With DFT (PBEsol), we obtain for orthorhombic Co1 Si1 Ti1 (Pnma, No. 62) (at 2 gigapascals) a cell volume per atom of 12.5 Å³/atom.